Computed values

Q: What does r2SCAN give for the (010) surface of CaMg5Sn6 in C2/m (7.2 Å film)?
A: The E_vac − EF is 4.01 eV.

Q: What does HSE06 give for the (110) surface of LiTaCoAl in F-43m (16.6 Å film)?
A: The E_vac − EF is 3.51 eV.

Task: estimate the r2SCAN result for the TiSc2As3(110) surface in I4/mmm, No. 139 (10.6 Å thick).
Answer: E_vac − EF 3.95 eV

Task: estimate the PBEsol+SOC result for the PuSrO4(11-20) surface in R-3m, No. 166 (5.8 Å thick) (remark: doubtful).
Answer: E_vac − EF 3.96 eV